First-principles data

When a pair made of an interstitial N atom and Ti replacing Hf in monoclinic HfO2 (charge +2, spin 1/2, about C1 symmetry, nucleus: Hf with 7 O at 2.03 to 2.29 Å and 1 N at 2.93 Å, 2.93 Å from the atom with the most spin) is calculated with DD-PBE0 on HSE06 geometries (remark: the isotropic part lacks core polarization), the isotropic hyperfine coupling constant of ¹⁷⁷Hf is 19.7 MHz and the ¹⁷⁷Hf anisotropic hyperfine parameter b (A∥ = a + 2b) is 1.45 MHz.